r2SCAN+rVV10 run on isolated Rh adatom on the bare InP(110) surface (remark: this method missed its lab check on metal adatoms; one such structure, met by chance) finished: adsorption energy vs. the gas-phase atom in the incorporated or restructured geometry = -4.808 eV
RPBE run on a single Fe adatom at a close-packed step of fcc Co(100) (remark: the same calculation in r2SCAN+rVV10 missed its lab check on metal adatoms; one such structure, met by chance) finished: adsorption energy vs. the gas-phase atom in the incorporated or restructured geometry = -4.087 eV
r2SCAN+rVV10 run on isolated Al adatom on the bare InAs(110) surface (remark: this method missed its lab check on metal adatoms; a lower site may have been missed; one such structure, met by chance) finished: adsorption energy vs. the gas-phase atom in the incorporated or restructured geometry = -3.224 eV
r2SCAN+rVV10 run on individual Hf adatom at the Zn(0001) B-step with triangular microfacets (remark: this method missed its lab check on metal adatoms; probably depends on the cell's size; one such structure, met by chance) finished: adsorption energy vs. the gas-phase atom in the incorporated or restructured geometry = -5.782 eV
r2SCAN+rVV10 run on one adsorbed Al atom at an A-type step (square microfacet) of Al(111) with an alternating Al–Ag step edge (remark: this method missed its lab check on metal adatoms; the added element's arrangement is assumed; one such structure, met by chance) finished: adsorption energy vs. the gas-phase atom in the incorporated or restructured geometry = -3.632 eV